crystal & symmetry & case & theory & remark & result \\
\hline
TiTaNb₆ & No. 38 & Zr(Nb) (site 2 of 4), 1-in-24 replacement & r2SCAN meta-GGA & - & ΔE_sub 0.42 eV \\
Ti4TaNb3C8 & C2/m & neutral Ti vacancy (site 2 of 2), 48-atom cell, from the pure elements & r2SCAN meta-GGA & - & defect formation energy 6.56 eV \\
(110)-oriented Pd₄NiAl₅ surface & No. 123 & 6.3 Å thick film & r2SCAN+rVV10 & - & electron work function 4.85 eV \\
NbPt₂ & No. 69 & - & HSE06 hybrid DFT & - & N(E) within ~0.4 eV of EF 0.335 states/eV per atom \\
Ba2Zr6O13 & C2/m & - & r2SCAN meta-GGA & - & N(E) within ~0.4 eV of EF 0.153 states/eV per atom \\
Au₅In & No. 10 & neutral In(Au) (site 2 of 3), Au-rich limit, 36-atom supercell & DFT (PBEsol) & - & defect formation energy 0.21 eV \\
Sn₄Ge₆SiC & No. 8 & - & r2SCAN meta-GGA & - & density 5.482 g/cm3; average nearest-neighbor distance 2.313 angstrom; a-axis lattice constant 7.073 angstrom; length of lattice vector b 12.24 angstrom; c lattice constant 7.068 angstrom; β (conventional cell) 109.7 degrees \\
Pd₃Ag₂Al & No. 12 & neutral V(Ag) (site 2 of 3), relative to the pure elements, supercell of 36 atoms & HSE06 hybrid DFT & doubtful: it includes the strain energy of another functional's geometry & defect formation energy 0.27 eV \\
Ba₂GeO₄ & No. 139 & Na(Ba), 1-in-10 replacement & HSE06 hybrid DFT & - & theoretical largest spacing between adjacent energy levels near the Fermi level 4.012 eV; theoretical HOMO-LUMO gap 0.000 eV; net magnetic moment of the simulation cell (spin only) 1 Bohr magnetons; max. atomic spin moment ms 0.105 Bohr magnetons \\
(110)-oriented ordered Ta₀.₁Nb₀.₉ surface & No. 123 & 6.9 Å thick film & r2SCAN meta-GGA & doubtful & N(E) within ~0.2 eV of EF 1.327 states/eV per atom \\
HfMnPd6 & P4/mmm & - & r2SCAN meta-GGA & - & a-axis lattice constant 3.951 angstrom; c lattice constant 7.878 angstrom \\
Ga₂Al₂BN₅ & No. 44 & Si(N) (site 1 of 5), x_Si = 20% & r2SCAN meta-GGA & - & theoretical HOMO-LUMO gap 0.000 eV \\
In₈N₅P₃ & No. 6 & neutral Hᵢ, 32-site supercell & HSE06 hybrid DFT & - & N(E) within ~0.4 eV of EF 0.060 states/eV per atom \\
(100)-oriented BeAg₂SnSe₄ surface & No. 82 & 14.7 Å thick film & N12-SX & - & theoretical band-gap energy 0.00 eV \\
(112̄0)-oriented YSiO surface & No. 166 & 7.5 Å thick film & EV93 & - & VBM depth below vacuum 3.28 eV \\
Pb2SeTe & Pm & As substituting for Te (site 3 of 3), 1 in 6 & r2SCAN meta-GGA & doubtful: the cells may differ in a second way, such as a distortion that only some of them made, so their differences needn't come from the stated change & average nearest-neighbor distance at the 6-coordinate dopant site 3.011 angstrom; volume change per atom -3.532 % \\
In₄AlN₂As₃ & No. 160 & - & DFT (PBEsol) & - & elastic Debye temperature θD 267.2 K \\
RuOs2Pd4 & C2/m & - & PET-MAD-S 1.6 (machine-learned potential) & - & bulk modulus K 219 GPa \\
Hf3TiS4Se4 & Pm & - & r2SCAN+D3(BJ) & doubtful & CBM effective mass 0.65 m_e \\
NaTaOCl₄ & No. 12 & isolated sheet, N = 2 layers & HSE06+D3 & doubtful: the cells may differ in a second way, such as a distortion that only some of them made, so their differences needn't come from the stated change & avg. interlayer spacing 5.904 angstrom \\
Te4O9 & R-3 & Pb substituting for Te (6-fold site), 1 in 8 & PBEsol+D3 & doubtful: the moment doesn't fit the electron count, so bands are partly filled on this k-mesh & net magnetic moment of the simulation cell (spin only) 0.662 Bohr magnetons; max. atomic spin moment ms 0.040 Bohr magnetons \\
V3MoB4 & Pm & - & SevenNet-0 (machine-learned potential) & - & average volume per atom 9.5 Å3/atom \\
Nb₃Mo₁₃ & No. 221 & neutral V(Nb), 32-site supercell & DFT (PBEsol) & - & N(E) within ~0.4 eV of EF 0.657 states/eV per atom \\
InAl₂BP₄ & No. 38 & Ge(B), 1-in-4 replacement & DFT-LDA & doubtful: it includes the strain energy of another functional's geometry & ΔE_sub -0.86 eV \\
Pt₂CuAl₃ & No. 115 & Pb(Al) (next to 4 Pt), 1-in-12 replacement & HSE06 hybrid DFT & doubtful: it includes the strain energy of another functional's geometry & ΔE_sub 1.91 eV \\
InNiGe & No. 216 & neutral Ni(Ge), relative to the pure elements, supercell of 24 atoms & DFT (PBEsol) & doubtful & defect formation energy 1.00 eV \\
(112̄0)-oriented BaLaZn₂Si₂ surface & No. 164 & 4.2 Å thick film & r2SCAN meta-GGA & - & average nearest-neighbor distance 2.610 angstrom; film thickness (nucleus to nucleus) 2.664 angstrom; minimum nearest-neighbour distance 2.318 angstrom \\
Pd₂GeO₆ & - & neutral V(O) (next to 1 Ge and 2 Pd) in a sheet, 27-site supercell & r2SCAN meta-GGA & doubtful & VBM depth below vacuum 7.64 eV \\
Pt₂Au & - & (0001)-oriented film, ~14 Å slab cut parallel to {111} of the cubic parent structure, with Ni occupying the outermost Pt sites & HLE17 & - & electron work function 5.18 eV \\
Cu2CdSnSe3Te & P1 & Nb substituting for Sn, 1 in 5 & r2SCAN meta-GGA & - & theoretical HOMO-LUMO gap 0.000 eV \\
InSb₃S₆ & No. 11 & - & rVV10 & - & CBM effective mass 0.39 m_e \\
(100)-oriented KLiCrO₄ surface & No. 82 & 5.5 Å thick film & PET-MAD-S 1.6 (machine-learned potential) & - & E_surf 0.20 J m-2 \\